First-principles data

(100)-oriented TiN with 1.4 × 10¹⁴ oxygen atoms/cm² added to its bare surface, recoil ejection of TiO from the surface, recoil group: whole TiO, direction: outward normal, Ti-N bonds to surface: 5, depth of group's Ti below highest atom: 1.66 Å, cell: 0.71 nm², temperature: 0 K by DFT (r2SCAN) => mean length of its Ti-N bonds to the surface (before the kick) 2.29 Å, Ti-O bond length within the group (before the kick) 1.66 Å, total Bader charge of the group (before the kick) 0.99 e, Bader charge of the kicked Ti (before the kick) 1.94 e, mean Bader charge of the N bonded to it (before the kick) -1.69 e